formula  symmetry  system  theory  remark  surface energy [J/m²]
Pt3Au(110) slab  Pmmm  6.9 Å film  EAM (force field)  -  1.10
BaPd4Ge4(001) slab  I4/m  4.8 Å film  WC  doubtful: it includes the strain energy of another functional's geometry  0.75
Ti6In2O(10-10) slab  P-3m1  10.2 Å film  r2SCAN  -  1.74
ScCuGe(10-10) slab  P-62m  16.7 Å film  r2SCAN+SOC  doubtful: it includes the strain energy of another functional's geometry  1.79